Calculated properties

Crystal & Symmetry & Case & Functional & Remark & Result \\
\hline
BiPTe & Pnma & - & BEEF-vdW & doubtful: it includes the strain energy of another functional's geometry & formation energy per atom 0.11 eV atom⁻¹ \\
W5As4 & - & (110) film, about 14 Å thick, with Bi for the outermost As & mBEEF & - & density of states within about 0.2 eV of the Fermi energy 0.527 states/eV per atom \\
Zr$_3$GeO$_8$ & I-42m & Er at the Zr position (Er$_\text{Zr}$) (4-fold site), 1 in every 12 substituted & SCAN+rVV10 & - & net spin magnetization integrated over the cell 4 μ_B; highest spin magnetic moment among all atomic sites 3.245 μ_B \\
BaAgGa3 & I4mm & (100) surface, 9.0 Å film & DFT (LDA) & - & WF 3.27 eV \\
Ta$_7$In & Cmmm & Hg at the In position (Hg$_\text{In}$), Hg doping level: 16.7% & optPBE-vdW & - & density of states within about 0.4 eV of the Fermi energy 0.858 states/eV per atom \\
Y5RuCu4 & - & (110) film, about 7 Å thick, with Ag for the outermost Cu & DFT (LDA) & - & density of states within about 0.2 eV of the Fermi energy 0.870 states/eV per atom \\
RaSb$_2$O$_6$ & P-31m & (10-11) face, film thickness 11.0 Å & DFT (LDA) & doubtful: it includes the strain energy of another functional's geometry & surface energy γ 0.94 J/m² \\
TiPtS$_4$ & P-3m1 & neutral Pt-site vacancy (V$_\text{Pt}$), 24-atom supercell, referenced to the pure elements & rev-vdW-DF2 & - & formation enthalpy 3.86 eV \\
BeZn$_7$Te$_8$ & Amm2 & In at the Zn position (In$_\text{Zn}$) (site 1 of 4), 1 in every 14 substituted & r²SCAN+D3(BJ)-ATM+SOC & doubtful: it includes the strain energy of another functional's geometry & ΔE$_{sub}$ 1.50 eV \\
Rb$_2$PdH$_4$ & I4/mmm & (100) face, film thickness 6.0 Å & r²SCAN+rVV10 & - & electron affinity 1.32 eV \\
Y2C electride & R-3m & neutral O interstitial, 36-atom cell & DFT (r2SCAN) & - & greatest distance moved by any host atom 0.139 Å \\
InAl2P2Sb & P3m1 & (11-20) surface, 8.1 Å film & DFT-PBEsol & - & surface energy γ 0.50 J/m² \\
Mn$_3$Ni & I4/mmm & - & DFT-PBEsol & doubtful & density of states within about 0.2 eV of the Fermi energy 1.098 states/eV per atom; mean Fermi velocity ⟨v$_F$⟩ 2.862 10⁵ m/s; DOS spin polarization near E$_F$ 33.67 %; Hill shear modulus 138.0 GPa; E$_{VRH}$ 335.0 GPa; elastic modulus C$_{11}$ 305.1 GPa \\
Zr$_2$NiZn$_3$ & - & (10-10)-oriented slab, ca. 9 Å thick, in the ordered crystal's own setting & HSE12 & doubtful & WF 3.56 eV \\
LiCaGaN$_2$ & P2$_1$/c & (010) face, film thickness 3.4 Å & PBEsol+D3 & - & electron affinity 2.38 eV \\
Cd$_2$HgS$_2$Te & I-4m2 & (100) face, film thickness 6.5 Å & hybrid DFT (HSE06) & - & average distance from each atom to its closest neighbor 2.556 Å; slab thickness between the outermost nuclei 5.008 Å; shortest interatomic distance d$_{min}$ 2.492 Å \\